First-principles data

We ran DFT-PBEsol on a film, in (110) orientation, of TiNaCs2Br6 (roughly 8 Å in thickness, outermost Br sites occupied by I) and found that its work function is 4.12 eV.

We ran DFT-PBEsol on the neutral point defect Al_i in AlGa3Y4 [Pmm2] (32 atoms per supercell) (remark: doubtful: a label or description may not fit the structure that was computed) and found that its density of states within about 0.4 eV of the Fermi level is 0.807 states/eV per atom.